DFT results

## tetragonal ordered Mg₀.₈Zn₀.₂Se₀.₂Te₀.₈ [I4̄m2]
PET-OMAD-S (machine-learned potential) results
average volume per atom: 30.7 Å³ per atom